monoclinic C₉H₁₃ClCuN₂O₃ (space group P2₁); r²SCAN+rVV10; effective mass of holes in the [10−1] direction: 2.0 m0